Simulation summary

* Ba2CoNbO6 in #139: r2SCAN+U u_rms,∥c(O, 298 K) 0.080 angstrom, square root of the mean-square displacement (MSD) of O along an axis normal to c at 298 K 0.081 angstrom
* Sr2CaAl2P4 in #12: DFT-r2SCAN Al rms displacement from equilibrium along a, ⟨u_a²⟩^(1/2), at 298 K 0.088 angstrom, u_rms(Al) along b at 298 K 0.085 angstrom, u_rms,∥c(Al, 298 K) 0.096 angstrom, P rms displacement from equilibrium along a, ⟨u_a²⟩^(1/2), at 298 K 0.092 angstrom, u_rms(P) along b at 298 K 0.087 angstrom, u_rms,∥c(P, 298 K) 0.090 angstrom
* NdSBr in #14, at 600 K: r2SCAN+rVV10 third-order anharmonic force in classically sampled thermal configurations as a percent of the harmonic force 26, 100 × τ_4ph⁻¹/τ_total⁻¹ for heat-carrying modes 15, percentage of κ_lat carried by phonon coherences 18
* C4H20MnN2O10S2 in #2: r2SCAN+U+rVV10 (remark: without LO-TO splitting) highest Γ-point phonon frequency 3459 1/cm
* Ba7Cl2F12 in #174: DFT-r2SCAN Ba RMS displacement per axis at 298 K 0.095 angstrom, Cl RMS displacement per axis at 298 K 0.121 angstrom, F RMS displacement per axis at 298 K 0.121 angstrom
* CaPtTeO6 in #149: DFT-r2SCAN average on-site force constant of Ca 109 N/m, average on-site force constant of Pt 734 N/m, average on-site force constant of Te 698 N/m, average on-site force constant of O 246 N/m
* MgB4 in #62: r2SCAN + SOC (remark: The undoped crystal's own electrons and holes change the coefficient by 10 μV/K or more up to 10¹⁸ per cm³ at 600 K and up to 10¹⁹ at 900 K, and the second set's often at heavier doping and lower temperature too. Those values hang on the gap, and on giving electrons and holes the same relaxation time. r2SCAN usually makes a gap too narrow. HSE06 gives these bands a gap of 0.67 eV) intrinsic S at 300 K 170 μV K⁻¹, intrinsic S at 600 K 64 μV K⁻¹, intrinsic S at 900 K 31 μV K⁻¹
* AgSnSbS4 in Imma: HSE06 + SOC σaa/τ at zero doping and T = 300 K 0.00070 ×10¹⁸ per Ω m s, σaa/τ at zero doping and T = 600 K 0.12 ×10¹⁸ per Ω m s, σaa/τ at zero doping and T = 900 K 0.84 ×10¹⁸ per Ω m s, b-axis electrical conductivity per relaxation time σ/τ of the undoped material at 300 K 0.00091 ×10¹⁸ per Ω m s, b-axis electrical conductivity per relaxation time σ/τ of the undoped material at 600 K 0.15 ×10¹⁸ per Ω m s, b-axis electrical conductivity per relaxation time σ/τ of the undoped material at 900 K 1.0 ×10¹⁸ per Ω m s
* ZnIn2S4 in #160: r2SCAN+rVV10 and r2SCAN maximum longitudinal piezoelectric stress coefficient 1.08 C/m2, largest longitudinal piezoelectric modulus d 17.7 pC/N, maximum piezoelectric strain constant in shear 14.4 pC/N, magnitude of dh 15.4 pC/N, maximum longitudinal g coefficient 141 mV m/N, largest electromechanical coupling k_t² 14.3 %
* Ca4TbO(BO3)3 in #8: DFT-r2SCAN highest phonon frequency ω_max 1367 1/cm, highest zone-center longitudinal optical phonon frequency 1363 1/cm, mean vibrational frequency 464 1/cm, Debye temperature from the mean lattice vibrational frequency 890 K, largest gap in the phonon spectrum 280 1/cm, energy of zero-point lattice vibrations 86.3 meV per atom
* VGe2 in #180: DFT-r2SCAN mean coefficient of linear thermal expansion at 100 K 7.2 ×10⁻⁶ K⁻¹, mean coefficient of linear thermal expansion at 200 K 11.1 ×10⁻⁶ K⁻¹, mean coefficient of linear thermal expansion at 300 K 12.1 ×10⁻⁶ K⁻¹, mean coefficient of linear thermal expansion at 400 K 12.5 ×10⁻⁶ K⁻¹, mean coefficient of linear thermal expansion at 500 K 12.7 ×10⁻⁶ K⁻¹, mean coefficient of linear thermal expansion at 700 K 12.8 ×10⁻⁶ K⁻¹
* BaSi2As2 in #105: DFT-r2SCAN rms displacement of Si along one axis at 0 K 4.9 pm, rms displacement of Si along one axis at 300 K 8.5 pm, rms displacement of As along one axis at 0 K 4.2 pm, rms displacement of As along one axis at 300 K 8.9 pm, rms displacement of Ba along one axis at 0 K 4.2 pm, rms displacement of Ba along one axis at 300 K 11.0 pm
* antiperovskite Ca3SnO in Pm-3m, O 1s core level, reference: IrO2, in space group 136: DFT-r2SCAN EB measured from E_VBM 530.47 eV, shift in binding energy 0.47 eV, initial-state core-level shift -0.41 eV, screening contribution to the core-level shift 0.88 eV
* RbPrSe2 in #166: r2SCAN+rVV10 and r2SCAN average longitudinal optical (LO) phonon energy 23 meV
* BaSr4Au2O8 in I4/mmm: DFT-r2SCAN theoretical smallest valence-to-conduction band separation at the same k-point 1.79 eV, theoretical band gap including spin-orbit coupling 1.75 eV
* Sc2S3 in #148, at 300 K: DFT-r2SCAN phonon thermal conductivity (κph) 5.8 W m⁻¹ K⁻¹, κL (isotopically pure) 5.8 W m⁻¹ K⁻¹, phonon thermal conductivity κph in grains of size 100 nm 3.6 W m⁻¹ K⁻¹, thermal diffusivity α (lattice only) 3.4 mm²/s, volumetric heat capacity at constant volume 1.71 MJ/(m³ K), Cv-weighted anharmonic phonon linewidth as % of frequency 1.4
* SrCo2V2O8 in #110, at 300 K: r2SCAN+U intragrain lattice thermal conductivity along a for a grain size of 100 nm 1.4 W m⁻¹ K⁻¹, lattice thermal conductivity along the b axis within a single 100 nm grain 1.4 W m⁻¹ K⁻¹, κL ∥ c (within one 100 nm grain) 1.8 W m⁻¹ K⁻¹
* CaYAgSe3 in #11, hole carriers: HSE06 + SOC Seebeck coefficient at 900 K and a carrier concentration of 1e+18 cm⁻³ 645 μV K⁻¹, Seebeck coefficient at 900 K and a carrier concentration of 1e+19 cm⁻³ 447 μV K⁻¹, Seebeck coefficient at 900 K and a carrier concentration of 1e+20 cm⁻³ 251 μV K⁻¹, Seebeck coefficient at 900 K and a carrier concentration of 1e+21 cm⁻³ 81 μV K⁻¹
* Sc2S3-type Lu2Se3, at 300 K: r2SCAN+rVV10 wavenumber below which vibrational modes carry 50% of the heat current 34 1/cm, wavenumber below which vibrational modes carry 90% of the heat current 74 1/cm
* AuRhF6 in R-3: DFT-r2SCAN constant-volume specific heat capacity at 298 K 0.406 J g⁻¹ K⁻¹
* K5AuAs2 in #194, mobile electrons: r2SCAN + SOC (remark: The undoped crystal's own electrons and holes change the coefficient by 10 μV/K or more up to 10¹⁸ per cm³ at 900 K, and the second set's often at heavier doping and lower temperature too. Those values hang on the gap, and on giving electrons and holes the same relaxation time. r2SCAN usually makes a gap too narrow. HSE06 gives these bands a gap of 1.00 eV) Seebeck coefficient at 600 K and a carrier concentration of 1e+18 cm⁻³ -427 μV K⁻¹, Seebeck coefficient at 600 K and a carrier concentration of 1e+19 cm⁻³ -237 μV K⁻¹, Seebeck coefficient at 600 K and a carrier concentration of 1e+20 cm⁻³ -92 μV K⁻¹
* Ca3IrO6 in R-3, at 600 K: DFT-r2SCAN intragrain lattice thermal conductivity along a for a grain size of 100 nm 2.9 W m⁻¹ K⁻¹, lattice thermal conductivity along the b axis within a single 100 nm grain 2.9 W m⁻¹ K⁻¹, κL ∥ c (within one 100 nm grain) 2.5 W m⁻¹ K⁻¹
* SrCa8Sb6 in #148: r2SCAN and r2SCAN+rVV10 highest LO frequency of the IR-active modes 222 1/cm
* YWN3 in #15, at 600 K: DFT-r2SCAN third-order anharmonic force in classically sampled thermal configurations as a percent of the harmonic force 18, 100 × τ_4ph⁻¹/τ_total⁻¹ for heat-carrying modes 9, percentage of κ_lat carried by phonon coherences 14